TiRu2Ni3Al4 (P4mm) by WC => near-Fermi-level density of states (DOS, window half-width ≈ 0.2 eV) 0.473 states/eV per atom
TiCoPtZn (F-43m) by HSEsol (remark: not the ground state) => near-Fermi-level density of states (DOS, window half-width ≈ 0.2 eV) 0.241 states/eV per atom, spin polarization around the Fermi energy 95.78 %, max. atomic spin moment ms 1.705 μB
ZrTaSe2Te2 (P-3m1) by DFT-LDA => near-Fermi-level density of states (DOS, window half-width ≈ 0.2 eV) 0.485 states/eV per atom
Fe6Ga2N (P4/mmm), +2.4% biaxial strain in the (001) plane by PBEsol+SOC => near-Fermi-level density of states (DOS, window half-width ≈ 0.2 eV) 0.822 states/eV per atom, max. atomic spin moment ms 2.174 μB, maximum absolute local orbital moment 0.051 μB
Ti2TaSn (P42/mmc), -2% equibiaxial strain in (001) by r2SCAN meta-GGA => near-Fermi-level density of states (DOS, window half-width ≈ 0.2 eV) 1.526 states/eV per atom, strain energy Es 13.19 meV atom⁻¹, direction-averaged in-plane stress σip (positive for tension) -6.039 GPa
CsCl-type AuY by DFT-LDA => near-Fermi-level density of states (DOS, window half-width ≈ 0.2 eV) 0.623 states/eV per atom, mean Fermi speed 6.048 10⁵ m/s
Y2PbC (P63/mmc) by DFT (PBEsol) => near-Fermi-level density of states (DOS, window half-width ≈ 0.2 eV) 0.421 states/eV per atom, VRH shear modulus G 48.98 GPa, modulus of elasticity (Hill average) 121.9 GPa, second-order elastic constant C11 153.3 GPa, second-order elastic constant C12 49.26 GPa, second-order elastic constant C13 40.93 GPa
Y2CoIr2Pd (C2/m) by DFT (PBEsol) (remark: not the ground state) => near-Fermi-level density of states (DOS, window half-width ≈ 0.2 eV) 0.950 states/eV per atom, spin polarization around the Fermi energy -16.52 %, max. atomic spin moment ms 1.131 μB
CsCl-type RhIn (Pm-3m), +1.5% equibiaxial strain in (001) by WC => near-Fermi-level density of states (DOS, window half-width ≈ 0.2 eV) 0.531 states/eV per atom, mean Fermi speed 4.166 10⁵ m/s, direction-averaged in-plane stress σip (positive for tension) 1.680 GPa
CeRu2P2 (I4/mmm) by PBEsol+SOC => near-Fermi-level density of states (DOS, window half-width ≈ 0.2 eV) 0.977 states/eV per atom
Fe3IrN (Pm-3m) by LDA (VWN) => near-Fermi-level density of states (DOS, window half-width ≈ 0.2 eV) 1.196 states/eV per atom, spin polarization around the Fermi energy -5.85 %, max. atomic spin moment ms 1.966 μB
CoRuNiSi6 (P3m1) by HSE06 hybrid DFT => near-Fermi-level density of states (DOS, window half-width ≈ 0.2 eV) 0.254 states/eV per atom
NbRe2Se2Te4 (P3m1) by PBEsol+SOC => near-Fermi-level density of states (DOS, window half-width ≈ 0.2 eV) 0.846 states/eV per atom, max. atomic spin moment ms 0.032 μB
Ta5Pb2C3 (R-3m), same cell size and shape as Ta5Al2C3 by r2SCAN meta-GGA => near-Fermi-level density of states (DOS, window half-width ≈ 0.2 eV) 0.371 states/eV per atom
Cd3ZnS3Se (P4/mmm) by WC => near-Fermi-level density of states (DOS, window half-width ≈ 0.2 eV) 0.202 states/eV per atom
Pb3Ni2S5 (Cmmm) by r2SCAN+rVV10 => near-Fermi-level density of states (DOS, window half-width ≈ 0.2 eV) 0.550 states/eV per atom